Crystal	Space group	expt.	Theory	Theoretical minimum direct energy gap [eV]
SnZnO2	P4mm	-	revPBE+D3	1.671
GeO2	P42/nmc	GeO2 (rutile, P42/mnm): band gap 4.68 eV	hybrid DFT (HSE06)	3.975